Computed values

[r2SCAN+rVV10] ZrO2:Ge,Sn (3.12 and 3.12 cat%, respectively) in the monoclinic P21/c phase, stress-free, one quasi-random Zr30GeSnO64 cell: angle between the a and c axes of the monoclinic cell (β) = 98.9 °, cell volume normalized per cation site = 35.03 Å^3